compound  space group  system  method  remark  result
CuRu2OI6  #13  -  r2SCAN+rVV10  -  mean atomic volume 29.2 A^3/atom
LuNiO2  #11  -  r2SCANh  the magnetic order is undecided  total magnetic moment per atom 0.25 μ_B/atom
LiCo2Si  Fm-3m  (100) surface, no spin  r²SCAN  -  specific surface energy 2.58 J m⁻²
Al2Sn2O5  #13  -  r²SCAN  -  total magnetic moment per atom 0.00 μ_B/atom
orthorhombic SiS2  Ibam  (310) surface  r²SCAN  -  specific surface energy 0.03 J m⁻²
Hf4PtSi5  #83  -  r²SCAN  -  calculated electronic band gap 0.00 eV
TiSe2S  P21/m  (10-2) surface  r2SCAN+rVV10  -  specific surface energy 0.22 J m⁻²
CoIn2AlO6  #38  -  r²SCAN  the magnetic order is undecided  maximum local magnetic moment 2.54 μB; magnetisation μ0M 0.00 T
Fe3CoB3  Pmc21  -  r²SCAN  -  ΔEf -0.24 eV atom⁻¹
iron monosilicide(1 0 0) slab  #14  -  r²SCAN  -  workfunction 5.01 eV
Ag2Nb2S5  #62  -  r2SCAN+rVV10  -  ρ_calc 5.59 g cm⁻³; energy relative to competing phases 7 meV atom⁻¹; atomization energy per atom 4.78 eV atom⁻¹
Ba3Y2P4  C2/m  -  PET-MAD, harmonic, on a structure that the potential relaxed and DFT didn't  -  lowest Γ-point optical phonon frequency from a machine-learned potential (negative if imaginary) 9 cm^-1; ML-potential frequency of the top Gamma-point phonon excluding the LO shift 323 cm^-1; lowest phonon frequency at cell-doubling wavevectors from a machine-learning potential (negative if imaginary) -41 cm^-1; MLIP minimum phonon frequency ω_min (negative if imaginary, otherwise 0) -41 cm^-1; phonon ω_max (MLIP) 323 cm^-1
NaAcAlNbO6  #146  -  r²SCAN  -  shear modulus G 100 GPa; Young modulus 254 GPa
Sr2In3N2  #10  -  r²SCAN  -  ΔEf -0.53 eV atom⁻¹
silver iron sulfide  #33  -  r²SCAN  -  ΔEf -0.44 eV atom⁻¹
Zr8CoPd6Au2Pb8  P-42m  (103) surface  GGA-PBEsol  -  specific surface energy 1.44 J m⁻²